* trigonal NbMoSe2S2 [P3m1], neutral V(S) center (next to 3 Nb), 24-site supercell, all Δμ = 0 relative to the elemental phases: PBE+D3(BJ) formation energy E_f 3.01 eV
* monoclinic YSc2N3 [C2/m], neutral Li(i) center, 24-site supercell, all Δμ = 0 relative to the elemental phases: PET-OMat-S (machine-learned potential) formation energy E_f 2.45 eV